Relaxed structures from a DFT study of these cases:
- MoO2Cl2 adsorbed on a full inhibitor layer of aniline (bound by aniline → C6H6N* + H*; 3.6 per nm²) on bare CoSi2(111), ending in a Si-Co-Si trilayer
- the reaction MoO2Cl2 → MoO2Cl* + Cl* at a full inhibitor layer of aniline (bound by aniline → C6H6N* + H*; 3.6 per nm²) on bare CoSi2(111), ending in a Si-Co-Si trilayer
- the reaction [C6H5N]H* + MoO2Cl2 → [C6H5N]MoOCl2(OH)* at a full inhibitor layer of aniline (bound by aniline → C6H6N* + H*; 3.6 per nm²) on bare CoSi2(111), ending in a Si-Co-Si trilayer
- MoO2Cl2 adsorbed on a full inhibitor layer of aniline (bound by aniline → C6H6N* + H*; 3.6 per nm²), less one molecule per cell, on bare CoSi2(111), ending in a Si-Co-Si trilayer
- the reaction MoO2Cl2 → MoO2Cl* + Cl* at a full inhibitor layer of aniline (bound by aniline → C6H6N* + H*; 3.6 per nm²), less one molecule per cell, on bare CoSi2(111), ending in a Si-Co-Si trilayer

They can include metastable forms and reference structures, such as a clean host or a free molecule. Learned potentials proposed many of the starting structures, and made any amorphous part.

A slab (C24Cl2Co27H28MoN4O2Si54, net moment 1 μB), relaxed in r2SCAN+rVV10 with the first 27 atoms held:
142
Lattice="11.2586 0 0 -5.6293 9.7502 0 0 0 30" pbc="T T F"
Si 0 0 6
Si 3.753 0 6
Si 7.506 0 6
Si -1.876 3.25 6
Si 1.876 3.25 6
Si 5.629 3.25 6
Si -3.753 6.5 6
Si 0 6.5 6
Si 3.753 6.5 6
Co 0 2.167 6.766
Co 3.753 2.167 6.766
Co 7.506 2.167 6.766
Co -1.876 5.417 6.766
Co 1.876 5.417 6.766
Co 5.629 5.417 6.766
Co -3.753 8.667 6.766
Co 0 8.667 6.766
Co 3.753 8.667 6.766
Si 1.876 1.083 7.532
Si 5.629 1.083 7.532
Si 9.382 1.083 7.532
Si 0 4.333 7.532
Si 3.753 4.333 7.532
Si 7.506 4.333 7.532
Si -1.876 7.583 7.532
Si 1.876 7.583 7.532
Si 5.629 7.583 7.532
Si 0.006 2.162 9.038
Si 3.741 2.173 9.025
Si 7.494 2.182 9.041
Si -1.888 5.42 9.042
Si 5.652 5.408 9.035
Si -3.765 8.679 9.019
Si -0.025 8.68 9.042
Si 3.772 8.676 9.042
Si 1.882 5.39 9.051
Co 1.882 1.089 9.831
Co 3.777 4.322 9.835
Co -1.896 7.606 9.837
Co 1.876 7.578 9.817
Co 5.637 7.578 9.828
Co 5.606 1.102 9.853
Co 9.377 1.103 9.892
Co -0.012 4.315 9.853
Co 7.524 4.32 9.892
Si -0.006 6.496 10.518
Si 1.859 9.748 10.481
Si 0.012 0.005 10.602
Si 1.892 3.253 10.623
Si 3.752 6.492 10.584
Si 7.502 6.497 10.621
Si 3.735 0.022 10.672
Si -1.859 3.256 10.71
Si 5.628 3.26 10.676
Si 1.885 1.138 12.099
Si 5.533 1.135 12.133
Si 0.005 4.325 12.142
Si 3.772 4.319 12.104
Si 5.615 7.546 12.072
Si 1.93 7.604 12.119
Si -1.881 7.653 12.091
Si 9.461 1.13 12.206
Si 7.536 4.307 12.162
Co 7.497 0.089 12.733
Co -0.007 6.553 12.784
Co 3.739 6.481 12.878
Co 5.649 9.71 12.893
Co 3.698 0.023 13.049
Co 1.901 3.275 12.951
Co 7.505 6.484 12.974
Co -1.813 3.274 13.13
Co 5.609 3.255 13.062
Si -1.805 5.487 13.429
Si -3.774 8.631 13.413
Si 0.047 8.699 13.383
Si 1.823 5.477 13.53
Si 3.686 8.727 13.539
Si 7.45 2.165 13.573
Si 5.637 5.422 13.557
Si 0.108 2.133 13.722
Si 3.726 2.761 14.207
H -5.084 9.185 14.309
H 1.631 3.21 14.403
H -3.779 7.202 14.38
H 5.969 2.943 14.496
N 3.583 1.062 14.842
N 4.511 6.048 14.783
N 8.528 2.589 14.963
H 2.596 0.973 15.093
H 9.104 1.782 15.204
H 7.959 5.249 15.292
O 1.878 5.685 15.263
N 0.16 1.687 15.434
H 2.478 7.811 15.36
C 3.493 8.209 15.451
H 0.081 0.694 15.605
O 3.623 3.613 15.631
H 1.071 5.394 15.718
C 4.494 7.128 15.689
H -2.089 8.299 15.675
C 4.336 0.528 15.961
C 8.358 3.336 16.181
H -0.503 4.162 16.169
C 8.167 4.714 16.208
C -1.453 8.927 16.291
H 8.242 0.118 16.513
H 5.28 2.374 16.547
Mo 3.647 5.299 16.479
H 6.443 6.713 16.503
C 5.635 7.427 16.508
C 3.499 9.245 16.481
C 0.602 2.368 16.569
C 5.17 1.317 16.745
C 0.186 3.671 16.849
H 1.801 0.723 17.254
H 8.66 1.618 17.418
C 8.528 2.684 17.402
C -2.975 5.42 17.398
H -3.064 6.501 17.384
C -0.785 8.381 17.378
C 5.622 8.484 17.361
C 4.494 9.368 17.39
C 1.439 1.718 17.484
H -0.902 7.327 17.601
C 5.818 0.766 17.847
C 0.546 4.271 18.046
Cl 5.187 4.572 18.03
Cl 2.532 6.618 18.071
H -4.822 8.627 18.061
H 10.092 0.386 18.153
C 0.04 9.175 18.166
H 0.179 5.263 18.271
H 6.429 1.413 18.463
C 8.589 3.385 18.597
C 8.504 4.768 18.602
C 1.814 2.334 18.668
C 1.36 3.613 18.962
H 0.566 8.747 19.01
H 2.476 1.817 19.352
H 8.746 2.841 19.521
H -2.667 5.327 19.525
H 1.655 4.107 19.879

A slab (C24Co27H28N4Si54), relaxed in r2SCAN+rVV10 with the first 27 atoms held:
137
Lattice="11.2586 0 0 -5.6293 9.7502 0 0 0 27.5" pbc="T T F"
Si 0 0 6
Si 3.753 0 6
Si 7.506 0 6
Si -1.876 3.25 6
Si 1.876 3.25 6
Si 5.629 3.25 6
Si -3.753 6.5 6
Si 0 6.5 6
Si 3.753 6.5 6
Co 0 2.167 6.766
Co 3.753 2.167 6.766
Co 7.506 2.167 6.766
Co -1.876 5.417 6.766
Co 1.876 5.417 6.766
Co 5.629 5.417 6.766
Co -3.753 8.667 6.766
Co 0 8.667 6.766
Co 3.753 8.667 6.766
Si 1.876 1.083 7.532
Si 5.629 1.083 7.532
Si 9.382 1.083 7.532
Si 0 4.333 7.532
Si 3.753 4.333 7.532
Si 7.506 4.333 7.532
Si -1.876 7.583 7.532
Si 1.876 7.583 7.532
Si 5.629 7.583 7.532
Si 0.008 2.168 9.026
Si 3.743 2.186 9.034
Si 7.502 2.165 9.042
Si -1.875 5.425 9.031
Si 1.872 5.405 9.027
Si 5.655 5.415 9.033
Si -3.764 8.67 9.028
Si -0.002 8.664 9.035
Si 3.763 8.673 9.032
Co 3.773 4.351 9.849
Co -1.884 7.595 9.845
Co 1.886 7.574 9.827
Co 1.878 1.088 9.859
Co 5.604 1.086 9.851
Co 9.397 1.099 9.856
Co -0.016 4.321 9.852
Co 7.532 4.321 9.88
Co 5.624 7.575 9.865
Si 0.003 0.001 10.632
Si 7.509 0.001 10.564
Si 1.88 3.26 10.61
Si 5.635 3.252 10.641
Si -0.001 6.494 10.608
Si 7.506 6.496 10.631
Si -1.857 3.241 10.692
Si 3.744 6.508 10.654
Si -1.895 9.748 10.66
Si 1.868 1.147 12.123
Si 5.557 1.071 12.117
Si 9.413 1.09 12.128
Si -0.021 4.307 12.133
Si 7.568 4.29 12.147
Si 3.802 4.399 12.099
Si 5.606 7.543 12.118
Si -1.857 7.607 12.101
Si 1.881 7.592 12.088
Co 7.469 0.023 12.842
Co 1.925 3.315 12.92
Co -0.018 6.515 12.916
Co 5.643 3.253 13.007
Co 7.509 6.457 12.999
Co 5.628 9.723 12.984
Co -1.817 3.217 13.125
Co 3.717 6.518 13.074
Co -1.931 9.733 13.064
Si -3.773 8.61 13.418
Si 3.761 2.241 13.529
Si -1.827 5.434 13.521
Si 1.795 5.459 13.48
Si 0.034 8.648 13.52
Si 3.666 8.73 13.488
Si 7.444 2.115 13.551
Si 5.667 5.395 13.568
Si 0.137 2.148 13.738
H 1.989 3.957 14.367
H -3.663 7.19 14.381
H -5.007 9.244 14.388
H 6.072 3.014 14.45
N 3.521 1.065 14.857
N 8.604 2.401 14.9
N 4.561 5.882 14.905
H 9.113 1.525 15.009
H 2.529 1.075 15.102
H 3.98 5.101 15.205
N 0.356 1.898 15.492
H -0.169 4.508 15.619
H 7.479 4.773 15.615
H 0.351 0.93 15.789
C 4.282 0.752 16.033
C 4.646 6.847 15.964
H 2.515 7.102 16.044
H -1.918 8.436 15.99
H 6.78 6.805 16.121
C 8.479 2.964 16.195
H 4.98 2.757 16.338
C 0.446 4.139 16.433
C 7.879 4.197 16.442
C 0.761 2.777 16.493
C 5.866 7.24 16.498
C 3.466 7.395 16.476
C -1.387 9.204 16.544
C 4.977 1.743 16.717
H 9.443 1.267 17.075
C 8.993 2.233 17.267
H 0.629 6.059 17.343
C 0.887 5.008 17.419
C 5.915 8.188 17.517
C 3.517 8.323 17.505
H 1.765 1.258 17.643
C 1.507 2.312 17.585
C 7.831 4.692 17.74
C -0.744 8.907 17.738
C 5.638 1.436 17.901
H 7.36 5.648 17.928
H -4.381 8.487 17.918
H 2.592 8.748 17.88
C 4.744 8.733 18.025
H -0.791 7.898 18.134
C 5.591 0.147 18.416
H 6.182 2.216 18.419
C 1.642 4.546 18.492
C 8.96 2.741 18.555
C 1.94 3.188 18.57
C 8.381 3.979 18.8
H 4.785 9.471 18.817
H 1.992 5.23 19.255
H 0.469 9.665 19.346
H 9.394 2.168 19.367
H 2.532 2.806 19.394
H 8.356 4.386 19.803

A slab (C18Cl2Co27H21MoN3O2Si54), relaxed in r2SCAN+rVV10 with the first 27 atoms held:
128
Lattice="11.2586 0 0 -5.6293 9.7502 0 0 0 27.5" pbc="T T F"
Si 0 0 6
Si 3.753 0 6
Si 7.506 0 6
Si -1.876 3.25 6
Si 1.876 3.25 6
Si 5.629 3.25 6
Si -3.753 6.5 6
Si 0 6.5 6
Si 3.753 6.5 6
Co 0 2.167 6.766
Co 3.753 2.167 6.766
Co 7.506 2.167 6.766
Co -1.876 5.417 6.766
Co 1.876 5.417 6.766
Co 5.629 5.417 6.766
Co -3.753 8.667 6.766
Co 0 8.667 6.766
Co 3.753 8.667 6.766
Si 1.876 1.083 7.532
Si 5.629 1.083 7.532
Si 9.382 1.083 7.532
Si 0 4.333 7.532
Si 3.753 4.333 7.532
Si 7.506 4.333 7.532
Si -1.876 7.583 7.532
Si 1.876 7.583 7.532
Si 5.629 7.583 7.532
Si 0.02 2.165 9.037
Si 3.743 2.182 9.043
Si 1.885 5.399 9.024
Si 5.619 5.432 9.042
Si -3.768 8.684 9.038
Si 0.013 8.663 9.04
Si 3.76 8.672 9.023
Si 7.499 2.166 9.053
Si -1.869 5.419 9.052
Co 9.402 1.089 9.839
Co 0.009 4.322 9.845
Co -1.872 7.6 9.828
Co 1.902 7.563 9.807
Co 1.882 1.086 9.864
Co 5.614 1.078 9.871
Co 3.758 4.346 9.85
Co 7.498 4.336 9.857
Co 5.608 7.603 9.857
Si -3.758 6.517 10.536
Si 1.899 9.735 10.492
Si -1.872 3.252 10.576
Si 1.885 3.25 10.635
Si 5.622 3.25 10.639
Si 0.008 6.495 10.561
Si 0.005 0.018 10.657
Si 3.755 6.502 10.651
Si -1.893 9.748 10.67
Si 1.878 1.124 12.134
Si 9.406 1.112 12.136
Si -0.008 4.319 12.139
Si 3.781 4.399 12.102
Si -1.866 7.596 12.108
Si 1.899 7.564 12.063
Si 5.598 7.578 12.119
Si 5.557 1.1 12.161
Si 7.517 4.301 12.16
Co 1.843 9.742 12.739
Co 0.002 6.507 12.837
Co 7.497 6.49 12.811
Co 9.372 3.256 12.881
Co -0.011 0.039 13.032
Co 1.919 3.273 12.97
Co 5.599 3.265 12.998
Co -1.932 9.712 13.041
Co 3.727 6.525 13.062
Si -3.809 8.587 13.439
Si 3.678 8.748 13.446
Si 7.495 2.099 13.527
Si 1.805 5.445 13.474
Si 0.039 8.624 13.457
Si 3.765 2.21 13.59
Si 5.726 5.415 13.595
Si -1.864 5.456 13.581
Si 0.011 2.239 13.673
H 2.04 3.907 14.382
H -4.97 9.415 14.432
H 5.496 3.425 14.482
N 3.574 0.957 14.86
N 4.604 6.009 14.867
H 2.596 0.941 15.146
O 7.899 1.989 15.174
O -1.789 5.129 15.255
H 4.068 5.252 15.29
N -0.262 2.426 15.508
Mo 8.926 3.423 15.732
H -0.496 1.488 15.844
C 4.78 7.064 15.835
C 4.378 0.463 15.944
H 2.679 7.537 15.854
H -2.174 8.269 15.88
H 0.305 5.02 16.025
H 6.897 6.823 16.029
H 5.464 2.289 16.248
C 6.03 7.38 16.35
C 3.656 7.783 16.258
C 0.759 2.947 16.383
C -1.464 8.907 16.397
C 0.95 4.319 16.538
C 5.314 1.269 16.572
Cl 6.935 4.369 16.582
H 1.405 0.998 16.993
C 1.576 2.065 17.084
C 3.79 8.81 17.186
C 6.152 8.393 17.297
C 1.964 4.788 17.366
H 2.093 5.857 17.488
C -0.743 8.421 17.478
H 2.917 9.377 17.481
C 6.048 0.771 17.644
H -4.127 8.605 17.712
C 5.041 9.113 17.715
H -0.916 7.406 17.82
C 2.587 2.538 17.911
Cl 9.395 2.776 17.921
C 2.796 3.905 18.046
H 6.78 1.416 18.118
C 0.205 9.228 18.104
H 10.77 0.161 18.441
H 3.212 1.834 18.446
H 3.585 4.279 18.686
H 0.773 8.847 18.945

A slab (C18Cl2Co27H21MoN3O2Si54), relaxed in r2SCAN+rVV10 with the first 27 atoms held:
128
Lattice="11.2586 0 0 -5.6293 9.7502 0 0 0 27.5" pbc="T T F"
Si 0 0 6
Si 3.753 0 6
Si 7.506 0 6
Si -1.876 3.25 6
Si 1.876 3.25 6
Si 5.629 3.25 6
Si -3.753 6.5 6
Si 0 6.5 6
Si 3.753 6.5 6
Co 0 2.167 6.766
Co 3.753 2.167 6.766
Co 7.506 2.167 6.766
Co -1.876 5.417 6.766
Co 1.876 5.417 6.766
Co 5.629 5.417 6.766
Co -3.753 8.667 6.766
Co 0 8.667 6.766
Co 3.753 8.667 6.766
Si 1.876 1.083 7.532
Si 5.629 1.083 7.532
Si 9.382 1.083 7.532
Si 0 4.333 7.532
Si 3.753 4.333 7.532
Si 7.506 4.333 7.532
Si -1.876 7.583 7.532
Si 1.876 7.583 7.532
Si 5.629 7.583 7.532
Si 0.022 2.168 9.036
Si 3.744 2.181 9.044
Si 1.884 5.398 9.023
Si 5.62 5.432 9.042
Si -3.768 8.683 9.038
Si 0.01 8.663 9.041
Si 3.763 8.671 9.022
Si 7.5 2.166 9.053
Si -1.871 5.422 9.052
Co 9.406 1.09 9.838
Co 0.007 4.323 9.843
Co 3.758 4.346 9.849
Co -1.875 7.601 9.828
Co 1.901 7.561 9.805
Co 1.883 1.085 9.863
Co 5.618 1.077 9.88
Co 7.498 4.335 9.853
Co 5.608 7.602 9.857
Si -3.76 6.515 10.548
Si 1.905 9.731 10.48
Si -1.873 3.255 10.576
Si 1.883 3.251 10.633
Si 5.622 3.252 10.643
Si 0.005 6.496 10.561
Si 0.006 0.017 10.657
Si 3.753 6.502 10.651
Si -1.893 9.749 10.673
Si 1.876 1.125 12.134
Si 9.404 1.116 12.134
Si -0.014 4.325 12.136
Si 3.778 4.402 12.101
Si -1.875 7.598 12.108
Si 1.895 7.568 12.062
Si 5.597 7.578 12.119
Si 5.548 1.115 12.177
Si 7.517 4.309 12.152
Co 1.838 9.748 12.726
Co -0.002 6.513 12.837
Co 7.492 6.489 12.829
Co 9.37 3.261 12.882
Co -0.015 0.04 13.031
Co 1.912 3.276 12.963
Co 5.599 3.277 13.001
Co -1.939 9.714 13.045
Co 3.722 6.527 13.06
Si 3.672 8.751 13.438
Si 7.496 2.101 13.527
Si 1.8 5.447 13.469
Si -3.814 8.585 13.45
Si 0.033 8.63 13.454
Si 3.758 2.214 13.594
Si 5.726 5.419 13.619
Si -1.865 5.461 13.585
Si 0.007 2.242 13.671
H 2.03 3.92 14.375
H -4.982 9.411 14.434
H 5.638 3.656 14.458
N 3.546 0.958 14.859
N 4.583 6.02 14.872
H 2.566 0.94 15.137
O 7.906 1.991 15.173
O -1.774 5.125 15.256
H 4.046 5.262 15.292
N -0.258 2.419 15.508
Mo 8.937 3.423 15.731
H -0.498 1.481 15.839
C 4.745 7.076 15.841
H 2.644 7.551 15.832
C 4.342 0.475 15.951
H 0.338 5.008 16.029
H -2.272 8.311 15.966
H 6.858 6.83 16.065
H 5.486 2.273 16.167
C 3.616 7.796 16.249
C 0.766 2.929 16.387
C 5.988 7.388 16.375
C 5.31 1.274 16.539
C 0.974 4.298 16.542
C -1.539 8.946 16.455
Cl 6.948 4.377 16.586
H 1.38 0.972 17.003
C 1.566 2.036 17.094
C 3.738 8.818 17.184
C 6.096 8.394 17.332
C 1.991 4.753 17.373
H 2.135 5.821 17.496
C -0.826 8.479 17.549
H 2.861 9.385 17.468
C 6.034 0.796 17.625
C 4.981 9.116 17.734
H -4.189 8.601 17.764
C 2.581 2.495 17.923
Cl 9.411 2.799 17.923
H -1.027 7.483 17.93
H 6.787 1.436 18.072
C 2.808 3.859 18.057
C 0.15 9.28 18.138
H 10.701 0.159 18.466
H 3.194 1.782 18.46
H 3.601 4.222 18.699
H 0.709 8.912 18.99

A slab (C18Cl2Co27H21MoN3O2Si54, net moment 0.9 μB), relaxed in r2SCAN+rVV10 with the first 27 atoms held:
128
Lattice="11.2586 0 0 -5.6293 9.7502 0 0 0 27.5" pbc="T T F"
Si 0 0 6
Si 3.753 0 6
Si 7.506 0 6
Si -1.876 3.25 6
Si 1.876 3.25 6
Si 5.629 3.25 6
Si -3.753 6.5 6
Si 0 6.5 6
Si 3.753 6.5 6
Co 0 2.167 6.766
Co 3.753 2.167 6.766
Co 7.506 2.167 6.766
Co -1.876 5.417 6.766
Co 1.876 5.417 6.766
Co 5.629 5.417 6.766
Co -3.753 8.667 6.766
Co 0 8.667 6.766
Co 3.753 8.667 6.766
Si 1.876 1.083 7.532
Si 5.629 1.083 7.532
Si 9.382 1.083 7.532
Si 0 4.333 7.532
Si 3.753 4.333 7.532
Si 7.506 4.333 7.532
Si -1.876 7.583 7.532
Si 1.876 7.583 7.532
Si 5.629 7.583 7.532
Si 0.026 2.164 9.039
Si 3.744 2.18 9.044
Si 1.892 5.404 9.024
Si 5.616 5.437 9.043
Si -3.767 8.682 9.038
Si 0.01 8.665 9.04
Si 3.763 8.664 9.022
Si 7.495 2.164 9.052
Si -1.871 5.43 9.052
Co 9.404 1.082 9.831
Co 0.014 4.328 9.837
Co 7.494 4.339 9.848
Co -1.875 7.606 9.831
Co 1.901 7.564 9.808
Co 1.884 1.085 9.867
Co 5.614 1.077 9.881
Co 3.76 4.345 9.852
Co 5.611 7.602 9.859
Si -1.871 3.249 10.515
Si 1.902 9.734 10.488
Si 1.886 3.251 10.635
Si 5.622 3.252 10.646
Si -3.758 6.515 10.561
Si 0.005 6.5 10.559
Si 0.008 0.014 10.659
Si 3.735 -0.001 10.681
Si 3.755 6.504 10.653
Si 1.872 1.125 12.139
Si 9.404 1.114 12.132
Si -0.008 4.33 12.135
Si 3.778 4.402 12.104
Si -1.875 7.598 12.112
Si 1.897 7.571 12.065
Si 5.602 7.576 12.124
Si 5.557 1.112 12.176
Si 7.498 4.316 12.157
Co 7.472 0.001 12.735
Co 9.364 3.27 12.803
Co -0.001 6.514 12.834
Co 7.494 6.493 12.842
Co -0.015 0.041 13.032
Co 1.91 3.274 12.971
Co 5.595 3.276 13.009
Co 3.723 6.525 13.059
Co -1.938 9.718 13.052
Si 3.678 8.75 13.441
Si 7.519 2.119 13.539
Si 1.801 5.447 13.466
Si -3.815 8.591 13.46
Si 0.034 8.632 13.455
Si 3.76 2.217 13.594
Si -1.863 5.442 13.585
Si 5.73 5.418 13.638
Si -0.025 2.254 13.665
H 2.021 3.919 14.383
H -4.984 9.428 14.438
H 5.442 3.466 14.486
N 3.563 0.97 14.866
N 4.572 6.017 14.877
H 2.584 0.958 15.149
O 7.947 1.95 15.172
O -1.729 5.105 15.247
H 4.034 5.258 15.293
N -0.284 2.417 15.524
Mo 8.954 3.409 15.743
H -0.508 1.468 15.836
C 4.721 7.076 15.845
H 2.616 7.533 15.821
H -2.25 8.312 15.934
C 4.357 0.479 15.958
H 0.34 5.001 16.055
H 6.835 6.848 16.087
H 5.497 2.28 16.222
C 3.584 7.789 16.241
C 0.749 2.915 16.4
C 5.958 7.401 16.386
C -1.525 8.942 16.442
Cl 6.931 4.396 16.499
C 5.315 1.273 16.57
C 0.968 4.282 16.564
H 1.354 0.949 16.994
C 1.545 2.011 17.097
C 3.692 8.82 17.168
C 6.051 8.414 17.336
C 1.992 4.723 17.395
H 2.809 9.383 17.442
H 2.147 5.788 17.522
C -0.827 8.463 17.541
C 6.024 0.783 17.662
C 4.928 9.133 17.724
H -4.239 8.63 17.775
C 2.564 2.457 17.93
H -1.031 7.463 17.906
Cl 9.302 2.804 17.98
H 6.769 1.418 18.127
C 2.802 3.818 18.073
C 0.138 9.259 18.154
H 10.637 0.185 18.448
H 3.173 1.735 18.46
H 3.6 4.17 18.715
H 0.687 8.885 19.01

A slab (C18Cl2Co27H21MoN3O2Si54), relaxed in r2SCAN+rVV10 with the first 27 atoms held:
128
Lattice="11.2586 0 0 -5.6293 9.7502 0 0 0 27.5" pbc="T T F"
Si 0 0 6
Si 3.753 0 6
Si 7.506 0 6
Si -1.876 3.25 6
Si 1.876 3.25 6
Si 5.629 3.25 6
Si -3.753 6.5 6
Si 0 6.5 6
Si 3.753 6.5 6
Co 0 2.167 6.766
Co 3.753 2.167 6.766
Co 7.506 2.167 6.766
Co -1.876 5.417 6.766
Co 1.876 5.417 6.766
Co 5.629 5.417 6.766
Co -3.753 8.667 6.766
Co 0 8.667 6.766
Co 3.753 8.667 6.766
Si 1.876 1.083 7.532
Si 5.629 1.083 7.532
Si 9.382 1.083 7.532
Si 0 4.333 7.532
Si 3.753 4.333 7.532
Si 7.506 4.333 7.532
Si -1.876 7.583 7.532
Si 1.876 7.583 7.532
Si 5.629 7.583 7.532
Si 0.02 2.165 9.046
Si 3.741 2.192 9.04
Si 1.883 5.403 9.016
Si 5.614 5.418 9.037
Si -3.766 8.687 9.036
Si 0.022 8.651 9.035
Si 3.759 8.663 9.023
Si 7.497 2.167 9.052
Si -1.853 5.421 9.05
Co 0.018 4.325 9.84
Co -1.86 7.604 9.823
Co 1.91 7.553 9.826
Co 5.602 7.587 9.84
Co 1.889 1.093 9.864
Co 5.613 1.069 9.855
Co 9.387 1.08 9.86
Co 7.512 4.338 9.865
Co 3.743 4.358 9.856
Si -3.754 6.528 10.474
Si 1.884 9.719 10.469
Si 0.007 0.006 10.629
Si -1.857 3.249 10.605
Si 5.617 3.249 10.599
Si 0.016 6.494 10.587
Si 1.882 3.251 10.653
Si 3.754 6.51 10.68
Si -1.893 9.745 10.67
Si 1.893 1.104 12.135
Si 5.531 1.078 12.13
Si 0.012 4.338 12.12
Si 3.753 4.396 12.105
Si -1.852 7.597 12.094
Si 1.922 7.601 12.111
Si 5.608 7.559 12.102
Si 9.444 1.084 12.185
Si 7.563 4.233 12.168
Co 7.475 0.06 12.705
Co 7.518 6.441 12.725
Co 5.589 3.229 12.907
Co 0.012 6.511 12.867
Co -1.799 3.229 12.975
Co 1.906 3.271 13.015
Co -5.611 9.721 12.952
Co 3.74 6.551 13.105
Co -1.928 9.708 13.061
Si -3.784 8.538 13.409
Si 0.053 8.645 13.434
Si 5.712 5.383 13.458
Si 1.81 5.459 13.512
Si 7.465 2.148 13.585
Si 3.758 2.206 13.6
Si -1.863 5.49 13.614
Si 3.659 8.762 13.615
Si 0.079 2.134 13.662
H 5.172 3.056 14.373
H 1.974 3.911 14.432
H -4.982 9.273 14.376
N 3.6 0.964 14.886
N 4.706 5.758 14.883
H 4.069 4.988 15.068
H 2.636 0.917 15.216
O 7.62 2.458 15.268
Mo 9.232 3.354 15.311
O -2.029 5.221 15.307
N -0.299 2.064 15.49
H 10.454 1.171 15.607
H 7.161 6.492 15.71
Cl 3.356 9.19 15.694
H -1.856 8.247 15.817
C 4.47 0.527 15.951
C 5.06 6.341 16.136
C -1.202 8.935 16.341
H 5.308 2.461 16.354
H 0.954 4.256 16.43
C 6.378 6.671 16.438
C 0.687 2.125 16.526
C 5.296 1.414 16.624
H 3.038 6.27 16.843
H 0.554 0.01 16.901
C 1.282 3.329 16.891
C 4.068 6.496 17.103
C 1.046 0.94 17.167
C -0.406 8.489 17.387
C 6.117 0.956 17.649
Cl 9.3 3.261 17.719
C 6.694 7.164 17.698
H -0.447 7.444 17.674
C 2.244 3.339 17.892
H -3.53 7.394 17.927
C 0.452 9.373 18.035
H 6.793 1.652 18.134
C 2.005 0.965 18.173
H 2.703 4.276 18.185
C 4.391 6.983 18.359
C 2.61 2.16 18.533
H 2.279 0.042 18.67
C 5.706 7.327 18.661
H 1.099 9.025 18.831
H 3.612 7.108 19.102
H 3.365 2.176 19.309
H 5.957 7.707 19.644
